Simulation summary

r²SCAN + SOC run on Ta2PdSe2S4 (C2/m, no. 12) (remark: The undoped crystal's own electrons and holes change the coefficient by 10 μV/K or more up to 10²⁰ per cm³ at 300 K, up to 10²⁰ at 600 K and up to 10²¹ at 900 K, and the second set's often at heavier doping and lower temperature too. Those values, of which some even have their sign reversed, hang on the overlap, and on giving electrons and holes the same relaxation time. r2SCAN can close a real gap. HSE06 gives these bands no gap) finished: relaxation-time-normalized electrical conductivity of the undoped crystal along its most conductive axis at 300 K = 180 ×10¹⁸ per Ω m s, relaxation-time-normalized electrical conductivity of the undoped crystal along its most conductive axis at 600 K = 190 ×10¹⁸ per Ω m s, relaxation-time-normalized electrical conductivity of the undoped crystal along its most conductive axis at 900 K = 190 ×10¹⁸ per Ω m s, electrical conductivity divided by relaxation time (undoped, second-best conducting axis, 300 K) = 22 ×10¹⁸ per Ω m s, electrical conductivity divided by relaxation time (undoped, second-best conducting axis, 600 K) = 22 ×10¹⁸ per Ω m s, electrical conductivity divided by relaxation time (undoped, second-best conducting axis, 900 K) = 21 ×10¹⁸ per Ω m s